Simulation summary

| Compound | Space group | Method | L* | a* | CIELAB b* | C*ab |
|---|---|---|---|---|---|---|
| BaSrRuO4 | I4mm | r²SCAN | 51 | -6 | 2 | 6 |
| monoclinic AgIn7Mg4 | C2/m, monoclinic | r²SCAN | 95 | -1 | -1 | 1 |
| hexagonal BiC2Y3 | P6_3/mmc, hexagonal | r²SCAN | 70 | -5 | 1 | 5 |
| hexagonal Ga2Ni3Y | P-62m, hexagonal | r²SCAN | 79 | -2 | 6 | 6 |
| tetragonal Al9Fe4Si6Tb | P4_2/nmc, tetragonal | r²SCAN | 79 | 0.00 | 2 | 2 |
| orthorhombic InNiSr | Pnma, orthorhombic | r²SCAN | 80 | -3 | 4 | 5 |
| tetragonal AuIrSr4 | P4/mmm, tetragonal | r²SCAN | 81 | 2 | 7 | 7 |
| monoclinic Nb2P2V3 | C2/m, monoclinic | r²SCAN | 78 | 2 | 1 | 2 |
| Mg4Ir7P6 | Im-3m | r²SCAN | 76 | -2 | 3 | 4 |
| hexagonal GeLiTb | P-62m, hexagonal | r²SCAN | 76 | 1 | -3 | 3 |
| SrMg6Ga4 | P-6m2 | r²SCAN | 86 | 0.00 | -3 | 3 |
| tetragonal Ag4Ca3Sc | P4/mmm, tetragonal | r²SCAN | 82 | 0.00 | 12 | 12 |
| cubic LiZn13 | Fm-3c, cubic | r²SCAN | 87 | 1 | -2 | 2 |
| orthorhombic Ag2Ga4Mg | Imm2, orthorhombic | r²SCAN | 92 | -1 | 2 | 2 |
| orthorhombic AsSbSr | Cmm2, orthorhombic | r2SCAN+rVV10 | 78 | -3 | 11 | 12 |
| rhombohedral Au2Sr4Zn | R-3m, rhombohedral | r²SCAN | 67 | 7 | -3 | 7 |
| tetragonal BiTaTi2 | P4/mmm, tetragonal | r²SCAN | 78 | -3 | 3 | 4 |
| orthorhombic BiHfZr | Pnma, orthorhombic | r²SCAN | 76 | -1 | 4 | 4 |
| orthorhombic Cu5Ga2Pd | Pbam, orthorhombic | r²SCAN | 83 | -1 | 3 | 3 |
| NdNi2Bi2 | P4/nmm | r²SCAN | 77 | 0.00 | 10 | 10 |
| Sn5BiSb4 | I4/mmm | r2SCAN+rVV10 | 94 | 0.00 | -1 | 1 |
| orthorhombic Cu3InSr2 | Fmmm, orthorhombic | r²SCAN | 82 | 0.00 | 8 | 8 |
| rhombohedral Ag9Ca2Sn | R-3m, rhombohedral | r²SCAN | 88 | -1 | 4 | 4 |
| trigonal Mg6Pd2Pt | P-3m1, trigonal | r²SCAN | 85 | 1 | 5 | 5 |
| hexagonal Si3Sr2Zn6 | P-62m, hexagonal | r²SCAN | 77 | 1 | -5 | 5 |
| tetragonal In3Rh4Zn | P4/mmm, tetragonal | r²SCAN | 77 | -1 | 3 | 3 |
| tetragonal CuPdSn2Y | I-4m2, tetragonal | r²SCAN | 73 | 2 | 3 | 3 |
| tetragonal IrPd2Rh5 | I4/mmm, tetragonal | r²SCAN | 92 | -1 | 3 | 3 |
| tetragonal CaMg8Zn4 | I4/mmm, tetragonal | r²SCAN | 92 | 0.00 | 0.00 | 0.00 |
| tetragonal AlGa2PdY | I-4m2, tetragonal | r²SCAN | 74 | 1 | 2 | 3 |
| tetragonal B4Ca3N3Ni4 | I4/mmm, tetragonal | r²SCAN | 74 | -2 | 7 | 7 |
| orthorhombic AgCaO2 | Cmmm, orthorhombic | r²SCAN | 67 | 5 | 12 | 13 |